{"formula": "lone Cr adatom at a square-microfaceted A step on Ag(111)", "xc": "RPBE", "remark": "the same calculation in r2SCAN+rVV10 missed its lab check on barriers", "activation energy for adatom hopping on the upper terrace [eV]": 0.043, "diffusion barrier for hopping along the lower step edge [eV]": 0.252, "Ea for step descent by hopping (initial state at the upper step edge) [eV]": 0.391, "ES barrier for descent by hopping, E_saddle(step) − E_saddle(terrace) [eV]": 0.362, "step-descent barrier by exchange, from the upper step edge [eV]": 0.209, "ΔEES for the exchange mechanism, ETS(descent) − ETS(terrace) [eV]": 0.181}
{"formula": "a single Rh adatom at an A step (with a square microfacet) of Al(111)", "xc": "GGA-PBEsol", "remark": "the same calculation in r2SCAN+rVV10 missed its lab check on barriers; the adatom is metastable, as it's lower once it enters or rearranges the surface; it may sink or react before it hops", "activation energy for adatom hopping on the upper terrace [eV]": 0.212, "diffusion barrier for hopping along the lower step edge [eV]": 0.744}